formula & system & method & remark & result \\
\hline
reaction Ru(PhEt)(chd)* → Ru(cyclo[C(CH2CH2)CHCHCHCHCH])(chd)* + H* on Ru(10-15) precovered with 5.9 CO per nm² & 1.69 nm² cell, PhEt: ethylbenzene, chd: 1,3-cyclohexadiene & r2SCAN+rVV10//rev-vdW-DF2 & the same calculation in rev-vdW-DF2 missed its lab check on clean surfaces' barriers; a bond is so stretched that an adsorbate may be little more than its pieces; an adsorbate's ring lies on the surface, and has nearly left its metal & activation barrier from the adsorbed reactant 0.83 eV \\
the aqueous half-reaction [MoOF(OH)3(H2O)]⁻ + H⁺ + e⁻ ⇌ [MoF(OH)4(H2O)]⁻ & - & ωB97M-V/SMD//B3LYP-D4 with no outer waters & this method missed its lab check; the method's mean absolute error on like measurements is 0.49 V & standard reduction potential vs SHE -0.48 V \\